First-principles data

crystal  case  functional  remark  equilibrium In-H bond length, charge state 0 [angstrom]  harmonic ν(In-H) at charge state 0 [1/cm]  anharmonic In–H stretch-mode frequency at charge state 0 [1/cm]  harmonic In-D stretch wavenumber at charge state 0 [1/cm]  anharmonic In-D stretch wavenumber at charge state 0 [1/cm]
In dangling bond (backed by two As and two O) with added H near the interface of Al2O3 on In-terminated InAs(001)  depth 1.0 Å in InAs from interface 1, upper cation-terminated InAs(001)/Al2O3 interface  r2SCAN meta-GGA  one site in one model; this method missed its lab check  1.806  1566  1530  1112  1094